DFT results

Calculations on an isolated Sn adatom at the B-type step (triangular microfacet) on Ir(111) with r²SCAN+rVV10 (remark: the program warned about an electronic state) yield a shortest distance to an Ir atom at the bottom of the step of 2.74 angstrom, a Bader charge at the step's foot of 0.65 e and a Hirshfeld local magnetic moment magnitude at the bottom of the step of 0.00 μB.